Computed values

When copper solute at the Σ7 CSL symmetric tilt boundary (321)[-111] in fcc rhodium (substituting for Rh 0.5 Å from the boundary plane, one solute atom per 0.81 nm²) is calculated with r²SCAN (remark: this method missed its lab check), the E_seg relative to a substitutional site in bulk Rh (negative if bound) is -0.19 eV.